Calculated properties

Compound & Space group & Method & Result \\
\hline
L21 SnCuRh$_{2}$ & - & r²SCAN & magnetic moment per atom 0.00 μB per atom \\
GaNbN2 & R3m & HSE06+D3 & magnetic moment per atom 0.00 μB per atom \\
orthorhombic NiScGe & Pnma & r²SCAN & density 6.34 g/cm^3; decomposition energy ΔE$_{d}$ (compound minus competing phases) -59 meV/atom; cohesive energy 5.04 eV atom⁻¹; total DOS at the Fermi energy 0.43 per eV per atom \\
rhombohedral PdBa$_{2}$ & R$\bar{3}$m & r2SCAN+rVV10 & magnetic moment per atom 0.00 μB per atom \\
LaNiSi & I41md & r2SCAN+rVV10 & magnetic moment per atom 0.00 μB per atom \\
orthorhombic AlSbO$_{4}$ & Cmmm & r²SCAN & formation energy per atom -2.31 eV atom⁻¹ \\
annealed Al-doped Ge (Al content 10^19.75 cm⁻³, growth temperature 675 °C, hydrogen pressure during growth 10^−1.5 bar, annealing temperature 675 °C) & - & HSE (25% exact exchange in Si, 33% in Ge) defect energies with mass action & log10 of the p-type carrier density in 1/cm³ 19.75; log₁₀ of the solute saturation concentration in cm⁻³ 20.43; dopant supersaturation -0.368 eV \\
trigonal CdI & P$\bar{3}$m1 & HSE06 & computed smallest valence-to-conduction band separation at the same k-point 2.55 eV \\